formula & symmetry & system & functional & result & experiment \\
\hline
gold aluminum hydride Au$_8$Al$_{16}$H & Imm2 & spin-restricted & DFT (r2SCAN) & D$_{calc}$ 7.59 g cm⁻³; cohesive energy of the solid 3.91 eV/atom; density of states at the Fermi level 0.27 per eV per atom & - \\
RbLaZrO4 & P-421m & - & DFT (r2SCAN) & D$_{calc}$ 5.41 g cm⁻³; energy relative to competing phases -17 meV atom⁻¹; cohesive energy of the solid 6.41 eV/atom & - \\
Bi2 Cs1 Nb3 O12 Rb2 & R32 & - & DFT (r2SCAN) & D$_{calc}$ 4.99 g cm⁻³; energy relative to competing phases 84 meV atom⁻¹; cohesive energy of the solid 5.29 eV/atom & - \\
cobalt thallium arsenide Co$_2$TlAs$_2$ & I4/mmm & - & DFT (r2SCAN) & D$_{calc}$ 8.19 g cm⁻³; cohesive energy of the solid 3.54 eV/atom; density of states at the Fermi level 0.56 per eV per atom & - \\
ordered Mg$_{0.8}$Zn$_{0.2}$O & I4/m & - & DFT (r2SCAN) & D$_{calc}$ 4.30 g cm⁻³; energy relative to competing phases 17 meV atom⁻¹; cohesive energy of the solid 4.94 eV/atom & - \\
palladium silicide PdSi$_9$ & I$\bar{4}$m2 & - & DFT (r2SCAN) & D$_{calc}$ 3.06 g cm⁻³; energy relative to competing phases 37 meV atom⁻¹; cohesive energy of the solid 4.68 eV/atom; density of states at the Fermi level 0.07 per eV per atom & - \\
Ag32 Cu15 Ge2 O64 P15 & P1 & - & DFT (r2SCAN) & D$_{calc}$ 6.09 g cm⁻³; energy relative to competing phases 94 meV atom⁻¹; cohesive energy of the solid 4.28 eV/atom & - \\
NaSbSe2 & C2/c & - & r2SCAN+rVV10 & D$_{calc}$ 4.74 g cm⁻³; energy relative to competing phases -56 meV atom⁻¹; cohesive energy of the solid 3.08 eV/atom & NaSbSe2 (β, NaCl type, high-temperature modification, Fm-3m): density 4.68 g/cm³ (directly measured, not X-ray density) \\